Simulation summary

Within r2SCAN+rVV10, the etch step *AlCl2 + *Cl → AlCl3(g) (the Al is an adatom, and takes Cl from the terrace) on Al(111) with 3.6 Cl/nm² on the terrace (1.10 nm² cell) is found to have an interatomic Al-Cl distance in the activated complex (bond made by the reaction) of 3.12 Å and an ω_imag at the TS, lower bound on its absolute value of 114 cm^-1.
The etch step *AlF + HCl(g) → *AlF-Cl + H (on 1 O) (HCl splitting its H-Cl bond) on amorphous Al2O3 with an areal fluorine density of 7.2 atoms/nm² (at a site with one Al that starts bonded to F at 1.78, O at 1.80, O at 1.88, O at 1.88 and O at 1.88 Å, 1.11 nm² cell) was studied in r2SCAN+rVV10 (remark: one patch of a glass that a learned potential made; one site of one small amorphous model; the surface is metastable, as it has a lower form), where its Al-Cl distance at the transition state (a bond that the reaction forms) equals 2.42 Å, its scissile Cl–H bond length in the transition structure equals 1.45 Å and its lower bound on the wavenumber of the unstable (imaginary) mode at the TS equals 505 cm^-1.
Within r2SCAN+rVV10, the reaction Cl* + AlMe2* → AlMe2Cl (ligand's removal by a reducing agent's fragment; following AlMe2Cl → AlMe2* + Cl*; the grafted Al is bonded to three Ir of the surface) on clean Ir(111) (1.02 nm² cell) is found to have a R(Al-Cl) in the transition-state geometry, new bond of 3.02 Å, a length of the shortest of 3 scissile Al–Ir bonds in the TS geometry of 2.44 Å, a length of the longest of 3 scissile Al–Ir bonds in the TS geometry of 2.65 Å, a length of the shortest of 3 scissile Cl–Ir bonds in the TS geometry of 2.37 Å, a length of the longest of 3 scissile Cl–Ir bonds in the TS geometry of 3.92 Å and a TS bond length of the C–Ir bond that is cleaved of 2.18 Å.